Within HSE06+D3(BJ)//r2SCAN+rVV10, a single Co adatom on bare Ge(100), with buckled dimers (p(2×2)) (including any reaction with the surface) (remark: the same calculation in r2SCAN+rVV10 missed its lab check; may include a change of the surface itself; an atom lies within the surface; it reacts with the surface, and a lower structure may well be missing) is found to have an energy gain on adsorption of an isolated atom, E(slab) + E(free atom) − E(adatom/slab) of 3.12 eV.